First-principles data

According to PET-OMat-S (machine-learned potential), CaCdPH (space group P6₃mc) ((0001) plane strained biaxially by -1%) has a strain energy of 1.270 meV per atom and a direction-averaged in-plane stress σip (positive for tension) of -1.064 GPa. According to rev-vdW-DF2, TaTi₂Se₄Te₂ (space group P3m1) (ε_biax = +2% in the (0001) plane, all other strains zero) has a strain energy of 7.943 meV per atom and a direction-averaged in-plane stress σip (positive for tension) of 2.692 GPa. According to BEEF-vdW, RuO₄ (space group C2/c) ((001) plane strained biaxially by +2%) has a strain energy of 0.420 meV per atom and a direction-averaged in-plane stress σip (positive for tension) of 0.362 GPa. According to r2SCAN+rVV10, GeAs2Te4 (space group R-3m) (+1% uniaxial strain along [11-20]) has a strain energy of 0.668 meV per atom and a uniaxial stress (+ tensile, − compressive) of 0.775 GPa. At the DFT (LDA) level, CaMgGe (space group P-62m) (ε_[0001] = +2.4%, uniaxial) shows a strain energy of 3.648 meV per atom and a uniaxial stress (+ tensile, − compressive) of 2.186 GPa. According to DFT-r2SCAN, VCoGe (space group Pnma) (-2.4% biaxial strain in the (001) plane, other dimensions held) (remark: doubtful) has a strain energy of 22.71 meV per atom. According to rev-vdW-DF2, TiPt₂S₅Se (space group Cm) (ε_[100] = -0.75%, uniaxial) has a strain energy of 0.160 meV per atom and a uniaxial stress (+ tensile, − compressive) of -0.230 GPa. According to PET-MAD-S 1.6 (machine-learned potential), NbCr₃Al₂C₂ (space group P3m1) ((0001) plane strained biaxially by -3%) has a strain energy of 21.81 meV per atom and a direction-averaged in-plane stress σip (positive for tension) of -10.80 GPa.